Compound, Symmetry, Theory, Result
ReMn2Si, Fm-3m, PBEsol, lowest optical phonon at the zone centre (negative if imaginary) 169.3 cm⁻¹
wurtzite BAs, -, PBEsol, lowest optical phonon at the zone centre (negative if imaginary) 130.1 cm⁻¹; mean electronic relative permittivity 9.718
CoPt, P63/mmc, PBEsol, lowest optical phonon at the zone centre (negative if imaginary) 72.16 cm⁻¹
SnGe9Si6, P3m1, GFN1-xTB (tight binding), lowest optical phonon at the zone centre (negative if imaginary) 26.56 cm⁻¹